DFT results

stannite-type Cu2CdSiTe4 | r2SCAN's harmonic phonons | band-gap ZPR (fixed lattice, r2SCAN phonons): -24 meV | band gap renormalization at room temperature (fixed lattice, r2SCAN phonons): -50 meV
Ca2CdN2 [I4/mmm, #139] | r2SCAN's harmonic phonons | band-gap ZPR (fixed lattice, r2SCAN phonons): -151 meV | band gap renormalization at room temperature (fixed lattice, r2SCAN phonons): -173 meV
orthorhombic MgGeN2 | r2SCAN's harmonic phonons | band-gap ZPR (fixed lattice, r2SCAN phonons): -280 meV | band gap renormalization at room temperature (fixed lattice, r2SCAN phonons): -348 meV
CaZn2P2 [P-3m1, #164] | r2SCAN's harmonic phonons | band-gap ZPR (fixed lattice, r2SCAN phonons): -56 meV | band gap renormalization at room temperature (fixed lattice, r2SCAN phonons): -91 meV
chalcopyrite ZnSnP2 | r2SCAN's harmonic phonons | band-gap ZPR (fixed lattice, r2SCAN phonons): -51 meV | band gap renormalization at room temperature (fixed lattice, r2SCAN phonons): -113 meV
Mg2PN3 [Cmc21] | r2SCAN's harmonic phonons | band-gap ZPR (fixed lattice, r2SCAN phonons): -410 meV | band gap renormalization at room temperature (fixed lattice, r2SCAN phonons): -491 meV